At the PET-OMat-S (machine-learned potential) level, Ca2Ag3Au [R-3m] (remark: without LO-TO splitting) shows a highest-frequency Γ mode without LO–TO splitting of 190 cm⁻¹.
According to PET-OMat-S (machine-learned potential), ordered In0.5Al1.5BSb3 [P3m1, No. 156] (remark: without LO-TO splitting) has a highest-frequency Γ mode without LO–TO splitting of 528 cm⁻¹.